Calculated properties

transition-state theory on ωB97M-V//r2SCAN+rVV10 predicts that the reaction N-H* + AlCl3 → N-AlCl2* + HCl (first ligand exchange) on NH2-functionalized α-cristobalite SiO2(101) with 4.9 groups/nm² (1.63 nm² surface cell) (remark: r2SCAN+rVV10 missed its lab check on barriers; a higher saddle may lie on the way; the products lie above the transition state; the surface is metastable, as it has a lower form) has a lg(k/s⁻¹), adsorbed state → TS, at 100 °C of -3.4, a lg(k/s⁻¹), adsorbed state → TS, at 200 °C of -0.2, a lg(k/s⁻¹), adsorbed state → TS, at 300 °C of 1.9 and a lg(k/s⁻¹), adsorbed state → TS, at 400 °C of 3.3.
transition-state theory on r2SCAN+rVV10 predicts that the reaction Ge2H6(g) → GeH3* + GeH3* (dissociative adsorption; the two halves go to facing atoms of two dimer rows) at whichever two nearby dimer atoms give the lowest path (bare Ge and bare Ge) on clean Si(001)-2×1 covered by a two-atomic-layer Ge overlayer (2.36 nm² surface cell) (remark: this method missed its lab check on barriers) has a lg(k/s⁻¹), adsorbed state → TS, at 800 °C of 9.1 and a lg(k/s⁻¹), adsorbed state → TS, at 1000 °C of 9.6.
transition-state theory on ωB97M-V//r2SCAN+rVV10 gives the reaction Si-H* + B2H6 → Si-B2H5* + H2 (ligand exchange on a hydrogen-ended surface) on Si(100)-(2×1), with one H on each dimer atom (1.18 nm² cell) (remark: not checked against measurements; other bonds change too) a lg(k/s⁻¹), adsorbed state → TS, at 300 °C of -0.3 and a lg(k/s⁻¹), adsorbed state → TS, at 400 °C of 1.6.
transition-state theory on r2SCAN+rVV10 predicts that the etch step (*Ge)2(*GeH)GeF + HF(g) + H2O(g) → (*Ge)2GeF2 + *GeH2 + H2O(g) (HF breaking the Ge-Ge dimer bond, with H2O as the proton's relay) on dimerized Ge(100)-(2×1) with one terminal Ge-H bond per dimer atom (1.28 nm² surface cell) (remark: this method missed its lab check on barriers) has a log₁₀[k(25 °C)/s⁻¹] for reaction from the adsorbed complex of -8.1, a log₁₀[k(250 °C)/s⁻¹] for reaction from the adsorbed complex of 0.2 and a log₁₀[k(600 °C)/s⁻¹] for reaction from the adsorbed complex of 4.7.
transition-state theory on HSE06-D3(BJ)//r2SCAN+rVV10 gives the reaction Si (adatom) + Ga (top layer) → Si (top layer) + Ga (adatom) (an adatom's exchange into the top layer) on clean (110) surface of GaSb (1.58 nm² surface cell) (remark: not checked against measurements) a common logarithm of the rate constant in s⁻¹ for going from an intermediate over the barrier at 400 °C of 4.9, a common logarithm of the rate constant in s⁻¹ for going from an intermediate over the barrier at 550 °C of 6.3 and a common logarithm of the rate constant in s⁻¹ for going from an intermediate over the barrier at 700 °C of 7.3.
transition-state theory on r2SCAN+rVV10 gives the reaction W(CO)6 → W(CO)5* + CO* (dissociative adsorption) on bare Ru(0001) surface (1.01 nm² surface cell) (remark: this method missed its lab check on barriers; a lower path may exist) a common logarithm of the rate constant in s⁻¹ for going from an intermediate over the barrier at 100 °C of 9.3, a common logarithm of the rate constant in s⁻¹ for going from an intermediate over the barrier at 200 °C of 10.0, a common logarithm of the rate constant in s⁻¹ for going from an intermediate over the barrier at 300 °C of 10.5 and a common logarithm of the rate constant in s⁻¹ for going from an intermediate over the barrier at 400 °C of 10.8.
transition-state theory on RPBE//r2SCAN+rVV10 gives the reaction N-H* + N-Hf(NMe2)3* → (N)2Hf(NMe2)2* + HNMe2 (later ligand exchange; following N-H* + Hf(NMe2)4 → N-Hf(NMe2)3* + HNMe2; the grafted Hf is bonded to one NH and one NH2 of the surface) on beta-Si3N4 (0001) surface, 6.0 NH2/nm² + 6.0 NH/nm² (1.50 nm² surface cell) (remark: r2SCAN+rVV10 missed its lab check on barriers; the products lie above the transition state) a lg(k/s⁻¹) at 100 °C of 3.0, a lg(k/s⁻¹) at 200 °C of 5.1, a lg(k/s⁻¹) at 300 °C of 6.4 and a lg(k/s⁻¹) at 400 °C of 7.3.
transition-state theory on RPBE//r2SCAN+rVV10 gives the reaction F* + H* → HF(g) (recombinative desorption) at an atom of a step's edge and a top atom bonded to it (C-F and Si-H) on bilayer-stepped 4H-SiC(0001), otherwise H-saturated (2.62 nm² surface cell) (remark: r2SCAN+rVV10 missed its lab check on barriers) a lg(k/s⁻¹) at 1100 °C of 3.3, a lg(k/s⁻¹) at 1350 °C of 5.0 and a lg(k/s⁻¹) at 1600 °C of 6.2.